formula	symmetry	case	method	remark	result	expt.
Pt-Au compound PtAu	Pm-3m	-	r²SCAN	-	density of states within about 0.2 eV of the Fermi energy 0.702 states/eV per atom; average electron speed at the Fermi level 4.557 10⁵ m/s; E − E(P-6m2) 75.44 meV atom⁻¹	-
thorium monophosphide (ThP)	Pm-3m	-	r²SCAN+D3(BJ)-ATM	-	density of states within about 0.2 eV of the Fermi energy 0.725 states/eV per atom; average electron speed at the Fermi level 5.230 10⁵ m/s	-
magnesium zinc selenide MgZnSe2	P4/mmm	+4.5% shear strain between [110] and [001]	GGA-PBE	doubtful	density of states within about 0.2 eV of the Fermi energy 0.139 states/eV per atom	-
TaNb3AsP3	Pmm2	-1.5% uniaxial strain along [100]	AM05	doubtful	density of states within about 0.2 eV of the Fermi energy 0.129 states/eV per atom	-
Pt2GeSi	P2_1/m	on the lattice of Ni2GeSi	MS2	-	density of states within about 0.2 eV of the Fermi energy 0.193 states/eV per atom	-
vanadium selenide V2Se5	I4/mmm	-	GGA-PBEsol	-	density of states within about 0.2 eV of the Fermi energy 0.749 states/eV per atom	-
β-nickel monoaluminide	-	-3% biaxial strain in the (110) plane	GGA-PBE	-	density of states within about 0.2 eV of the Fermi energy 0.410 states/eV per atom; average electron speed at the Fermi level 7.068 10⁵ m/s; strain energy 25.58 meV atom⁻¹; average in-plane stress (tensile positive) -11.86 GPa	-
zirconium titanium silicide ZrTiSi4	F222	-	GGA-PBEsol	-	density of states within about 0.2 eV of the Fermi energy 0.350 states/eV per atom	-
lithium iron phosphide LiFeP	P4/nmm	+3% uniaxial strain along [110]	DFT-LDA	-	density of states within about 0.2 eV of the Fermi energy 0.499 states/eV per atom	-
CSi3	Pmma	-	DFT-LDA	-	density of states within about 0.2 eV of the Fermi energy 0.152 states/eV per atom	-
NaCl-type hafnium carbide	-	+1% biaxial strain in the (110) plane	WC	-	density of states within about 0.2 eV of the Fermi energy 0.145 states/eV per atom	-
titanium hydride (TiH2)	I4/mmm	on the lattice of ZrH2	GGA-PBE	-	density of states within about 0.2 eV of the Fermi energy 0.437 states/eV per atom; average electron speed at the Fermi level 2.216 10⁵ m/s; orientationally averaged unscreened plasma frequency 2.592 eV; bare in-plane plasma frequency ω_p,ab 2.523 eV; c-axis unscreened plasma energy 2.726 eV; direction-averaged ρλ 20.76 10⁻¹⁶ Ω m²	-
Pd-Ni compound PdNi3	Fm-3m	at 12 GPa	SCAN	-	density of states within about 0.2 eV of the Fermi energy 0.908 states/eV per atom; average electron speed at the Fermi level 3.942 10⁵ m/s; spin polarization around the Fermi energy -66.36 %; maximum local spin moment 0.747 μ_B	-
titanium rhenium sulfide TiReS4	P-6m2	on the lattice of WReS4	DFT-LDA	-	density of states within about 0.2 eV of the Fermi energy 0.826 states/eV per atom; maximum local spin moment 0.000 μ_B	-
MoVP2F2	P-6m2	-	r²SCAN+rVV10	-	density of states within about 0.2 eV of the Fermi energy 0.711 states/eV per atom; spin polarization around the Fermi energy 46.62 %; maximum local spin moment 0.474 μ_B	-
B1 zirconium carbide	-	-	GGA-PBE	-	density of states within about 0.2 eV of the Fermi energy 0.154 states/eV per atom; average electron speed at the Fermi level 5.626 10⁵ m/s; G_H 161.9 GPa; Young's modulus E in the Hill approximation 391.5 GPa; C11 459.8 GPa; C12 106.3 GPa	shear modulus = 172 GPa (single crystal, 298 K), Young's modulus = 400 GPa (ceramic, typical value), C11 = 472 GPa (cubic, single crystal, 298 K), C12 = 98.7 GPa (rock salt, single crystal)